First-principles data

Calculations on Y₂TaPd₉ (P4/mmm, #123) with r2SCAN yield a reflection dip wavelength λ_dip of 450 nm and a dip reflectivity R_dip of 54 %.

With r2SCAN, we obtain for Ba2AgGa (P4/mmm) a reflection dip wavelength λ_dip of 540 nm and a dip reflectivity R_dip of 40 %.

With r2SCAN, we obtain for B2 GdAl a reflection dip wavelength λ_dip of 490 nm and a dip reflectivity R_dip of 56 %.

Calculations on Sr2HfTaO6 (Fm-3m) with r2SCAN yield a reflection dip wavelength λ_dip of 560 nm and a dip reflectivity R_dip of 1 %.

Calculations on Sr5In2Al3Sn (P-6m2) with r2SCAN yield a reflection dip wavelength λ_dip of 400 nm and a dip reflectivity R_dip of 49 %.

With r2SCAN, we obtain for Ru₂SiB₂ (I4/mmm, #139) a reflection dip wavelength λ_dip of 400 nm and a dip reflectivity R_dip of 41 %.

With r2SCAN, we obtain for WRu3 (P63/mmc) a reflection dip wavelength λ_dip of 670 nm and a dip reflectivity R_dip of 59 %.

Calculations on CaLaPtAu (Amm2, #38) with r2SCAN yield a reflection dip wavelength λ_dip of 610 nm and a dip reflectivity R_dip of 32 %.

Calculations on ScZrS₃ (P2₁/m, #11) with r2SCAN yield a reflection dip wavelength λ_dip of 710 nm and a dip reflectivity R_dip of 14 %.

Calculations on La₂Pt₂GeAs (P6̄m2, #187) with r2SCAN yield a reflection dip wavelength λ_dip of 530 nm and a dip reflectivity R_dip of 31 %.

With r2SCAN, we obtain for La2Au3GaAl4 (P-4m2) a reflection dip wavelength λ_dip of 600 nm and a dip reflectivity R_dip of 49 %.

With r2SCAN+rVV10, we obtain for InTe (indium monotelluride) (Fm3̄m, #225) a reflection dip wavelength λ_dip of 740 nm and a dip reflectivity R_dip of 7 %.

With r2SCAN, we obtain for BaCaGa₂Al₂ (P3̄m1, #164) a reflection dip wavelength λ_dip of 550 nm and a dip reflectivity R_dip of 31 %.

Calculations on BaCu₂In (P6₃/mmc, #194) with r2SCAN yield a reflection dip wavelength λ_dip of 420 nm and a dip reflectivity R_dip of 25 %.

Calculations on TiCo4Pt (F-43m) with r2SCAN yield a reflection dip wavelength λ_dip of 450 nm and a dip reflectivity R_dip of 53 %.

With r2SCAN, we obtain for La₃Ru₂Pd₂Ge₄ (Immm, #71) a reflection dip wavelength λ_dip of 450 nm and a dip reflectivity R_dip of 40 %.

Calculations on LaScGe2 (Pnma) with r2SCAN yield a reflection dip wavelength λ_dip of 650 nm and a dip reflectivity R_dip of 41 %.

With r2SCAN, we obtain for Hf₄CuGaC₂ (P6̄m2, #187) a reflection dip wavelength λ_dip of 530 nm and a dip reflectivity R_dip of 34 %.

Calculations on Ti₅Os₂ (R3̄m, #166) with r2SCAN yield a reflection dip wavelength λ_dip of 700 nm and a dip reflectivity R_dip of 48 %.

With r2SCAN, we obtain for MgAu₆Ga (P4/mmm, #123) a reflection dip wavelength λ_dip of 460 nm and a dip reflectivity R_dip of 53 %.

Calculations on La₃Mg₃Pt₂In (P6̄2m, #189) with r2SCAN yield a reflection dip wavelength λ_dip of 400 nm and a dip reflectivity R_dip of 42 %.

Calculations on HfRu₅Ga₄ (P4/mmm, #123) with r2SCAN yield a reflection dip wavelength λ_dip of 660 nm and a dip reflectivity R_dip of 36 %.

Calculations on CaPtGa₂ (Cmcm, #63) with r2SCAN yield a reflection dip wavelength λ_dip of 480 nm and a dip reflectivity R_dip of 49 %.

With r2SCAN, we obtain for Ba₂CaPt₂ (Immm, #71) a reflection dip wavelength λ_dip of 410 nm and a dip reflectivity R_dip of 36 %.

With r2SCAN, we obtain for ZrNiRhZn (F-43m) a reflection dip wavelength λ_dip of 660 nm and a dip reflectivity R_dip of 37 %.

With r2SCAN+rVV10, we obtain for PtTi₂Se₆ (C2/m, #12) a reflection dip wavelength λ_dip of 540 nm and a dip reflectivity R_dip of 36 %.

With r2SCAN, we obtain for Sc₄Ir₃Pt (P4/mmm, #123) a reflection dip wavelength λ_dip of 420 nm and a dip reflectivity R_dip of 29 %.

Calculations on ZnAl₂ (I4/mmm, #139) with r2SCAN yield a reflection dip wavelength λ_dip of 670 nm and a dip reflectivity R_dip of 72 %.

With r2SCAN, we obtain for Sc₂HfSe₄ (Cmmm, #65) a reflection dip wavelength λ_dip of 640 nm and a dip reflectivity R_dip of 10 %.

With r2SCAN, we obtain for YAu4Zn2Al (R-3m) a reflection dip wavelength λ_dip of 580 nm and a dip reflectivity R_dip of 63 %.

With r2SCAN, we obtain for Hf6ZrTi (Amm2) a reflection dip wavelength λ_dip of 690 nm and a dip reflectivity R_dip of 55 %.

With r2SCAN, we obtain for BaN₂F (Pmmn, #59) a reflection dip wavelength λ_dip of 620 nm and a dip reflectivity R_dip of 1 %.